Simulation summary

DyPd2Ga (P63/mmc); DFT-PBE; volume: 19.0 Å³/atom
Co2Ga2Se2S3 (P-3m1, #164); DFT (r2SCAN); formation energy: -0.55 eV/atom
EuHfN2 (Fd-3m, #227); DFT (r2SCAN); bulk modulus: 186 GPa
CsOH·4H2O (Amm2); PBEsol, harmonic; lowest optical phonon at Γ (negative if imaginary) by PBEsol: -65 cm⁻¹; highest phonon at Γ without the LO shift by PBEsol: 3684 cm⁻¹; lowest phonon among the waves that double the cell (negative if imaginary) by PBEsol: -65 cm⁻¹; most imaginary phonon (negative, or 0 if there is none) by PBEsol: -65 cm⁻¹; top of the phonon spectrum by PBEsol: 3685 cm⁻¹
MnBrF2 (P4/mmm, #123); r²SCAN+U; density: 3.70 g/cm³; energy above competing phases: 150 meV/atom; states at Fermi level: 0.55 per eV per atom
Lu2YHg3 (P-3m1, #164); DFT (r2SCAN); formation energy: -0.54 eV/atom
BaSrSbH (Cmcm, #63); hybrid DFT (HSE06); magnetic moment: 0.00 μB/atom
Cr2Ru2C (P-3m1, #164), non-spin-polarized; DFT (r2SCAN); formation energy: 0.08 eV/atom